SrNiBi3 [Pmn21] by r2SCAN+rVV10 → volume per atom 27.8 Å3/atom
LaY3Se4 [Pm-3m] by r2SCAN+rVV10 → reflectivity for light of wavelength 450 nm 18 %, reflectivity for light of wavelength 550 nm 44 %, reflectivity for light of wavelength 633 nm 68 %, reflectivity for light of wavelength 650 nm 70 %
MnPd4Al5 [P4/mmm] by r²SCAN → intraband plasma frequency 5.44 eV, r.m.s. Fermi speed 6.92 ×10⁵ m/s, ρλ 12.4 ×10⁻¹⁶ Ω m², smallest intraband plasma frequency 4.42 eV, largest principal value of ω_p 5.89 eV, resistivity–mean free path product along the best axis 10.6 ×10⁻¹⁶ Ω m²
kappa-phase Zr9Mo4B by r²SCAN → imaginary part of the dielectric constant due to interband transitions at 3 eV 20, imaginary part of the dielectric constant due to interband transitions at 5 eV 10
ZrNbAs [I4/mmm] by r²SCAN → ħω_p (intraband, unscreened) 4.32 eV, minimum Drude plasma frequency over polarization directions 3.75 eV, lowest plasmon energy ħω_pl 19.49 eV, localized surface plasmon resonance quality factor −ε_1/ε_2 at 633 nm 0.02, solar absorptance of an opaque sample 41 %, VLT (10 nm film) 20 %
CeTeS [Pnma] by r2SCAN+rVV10 → volume per atom 25.0 Å3/atom
SrP3 [C2/m] by r²SCAN → average Bader volume of Sr 19.2 Å^3, average Bader volume of P 23.5 Å^3
MgZnIn2 [R-3m] by r²SCAN → Re ε_r at 633 nm wavelength -34, optical dielectric constant (imaginary part, 633 nm) 30
Ti6Ir5Pd [C2/m] by r²SCAN → intraband plasma frequency 2.59 eV, r.m.s. Fermi speed 2.57 ×10⁵ m/s, ρλ 21.4 ×10⁻¹⁶ Ω m², smallest intraband plasma frequency 1.94 eV, largest principal value of ω_p 3.28 eV, resistivity–mean free path product along the best axis 13.8 ×10⁻¹⁶ Ω m²
Ti12GaSn3 [Pmmm] by r²SCAN → average net Bader charge per Ti atom 0.60 e, average net Bader charge per Ga atom -1.75 e, average net Bader charge per Sn atom -1.81 e
GdZrSb [I4/mmm] by r2SCAN+rVV10 → volume per atom 25.6 Å3/atom
AcCr3(BO3)4 [R32] by r2SCAN+U → electron effective mass in the ab plane 4.0 mₑ, conduction-band effective mass along c 16 mₑ
Ga(OH)3 [R-3] by r²SCAN → volume per atom 7.4 Å3/atom
Sr7HfN6 [Pbcn] by r²SCAN → conduction-band effective mass along c 0.39 mₑ, effective mass of electrons along the crystallographic b axis 0.40 mₑ, electron effective mass along a 0.44 mₑ
PaOICl [R3m] by r2SCAN+rVV10 → saturation magnetisation μ_0M_s 0.12 T, spin polarization ratio at the Fermi level 100 %
Ba2Ca3Ag4 [P21/c] by r²SCAN → average Bader volume of Ba 32.2 Å^3, average Bader volume of Ca 17.5 Å^3, average Bader volume of Ag 42.3 Å^3
cubic zirconium vanadate [Pa-3] by r²SCAN → DOS effective mass m_d* of the conduction band 2.0 mₑ, conduction-band effective DOS at room temperature 6.9e+19 cm^-3, ΔE to next CB 0.00 eV, hole mass 6.5 mₑ, density of states effective mass of holes 14 mₑ, VB effective density of states at room temperature 1.3e+21 cm^-3
KAcPo2 [R-3m] by r2SCAN+rVV10 shifted to the HSE06 gap → zero-frequency electronic refractive index 2.53, optical permittivity ε_opt 6.39, refractive index at a wavelength of 589 nm 2.88, zero-frequency electronic birefringence Δn(0) 0.145, Δn(589 nm) 0.274, absorption threshold for vertical transitions at α = 1 μm⁻¹ 2.59 eV
SrRh3Si2 [Imma] by r²SCAN → Sr 4d partial density of states at the Fermi level per eV per Sr atom 0.15, Rh 4d partial density of states at the Fermi level per eV per Rh atom 0.36, Si 3p partial density of states at the Fermi level per eV per Si atom 0.27
CaGa2Sb2 [R-3m] by r2SCAN+rVV10 → Re ε_r at 633 nm wavelength 20, optical dielectric constant (imaginary part, 633 nm) 9.9
Pd9AuSb2 [P4/mmm] by r²SCAN → V_zz at the Sb nucleus -2.85 ×10²¹ V/m², antimony electric field gradient (EFG) asymmetry parameter 0.00, absolute value of eQV_zz/h at the antimony nucleus 37.4 MHz, position of the highest-frequency peak in the antimony NQR spectrum 11.2 MHz
Mg8Rh [I4/mmm] by r²SCAN → shear elastic modulus 25.9 GPa, Young's modulus of elasticity 65.8 GPa, Poisson's ratio ν 0.27, crystallographic density D_x 2.72 g cm⁻³, B 47.0 GPa, universal elastic anisotropy index 7.5
HfNiRuAl [F-43m] by r²SCAN → average Bader volume of Hf 12.4 Å^3, average Bader volume of Ni 15.4 Å^3, average Bader volume of Ru 22.8 Å^3, average Bader volume of Al 7.6 Å^3
GaNb3O9 [Pmc21] by r²SCAN → hole effective mass along the a axis 1.8 mₑ, b-axis hole effective mass 2.0 mₑ, m*_h,∥c 12 mₑ
AgGaSn [Imm2] by r²SCAN → hyperbolic window width 0.00 eV, average interband ε₂ between 800 and 2500 nm 53
Ag3Br4 [I41/amd] by r2SCAN+rVV10 → DOS at E_F 0.73 per eV per atom
SrMn3I8 [R-3m] by r2SCAN+U+rVV10 → theoretical band gap E_g 3.18 eV
NiRhPt2 [P4/mmm] by r²SCAN → occupation n_3d per Ni atom 8.7, occupied Ni 3d band center relative to the Fermi level -2.21 eV, occupation n_4d per Rh atom 8.3, occupied Rh 4d band center relative to the Fermi level -2.74 eV, occupation n_5d per Pt atom 8.9, occupied Pt 5d band center relative to the Fermi level -3.84 eV
Cu3Al14S24 [Cm] by r²SCAN → DOS at E_F 0.21 per eV per atom
Sc2Ni3Pt3 [Pmmm] by r²SCAN → distance between the nearest nickel and platinum atoms 2.65 angstrom, distance between the nearest scandium and nickel atoms 2.68 angstrom
C23H13NO2 [P21/m] by r2SCAN+rVV10 → convex hull distance ΔE_hull 226 meV/atom, energy of cohesion 5.62 eV/atom, crystallographic density D_x 1.47 g cm⁻³
Cs2LiPuCl6 [Fm-3m] by r2SCAN+U → absolute local spin moment on Pu including SOC 4.54 μ_B, total spin moment (SOC included) 4.85 μB per formula unit